GFN1-xTB (tight binding) predicts that ordered Ge0.75Si0.25 [P-4m2, #115] has a lowest zone-center optical phonon frequency (negative if imaginary) of 60.47 cm-1.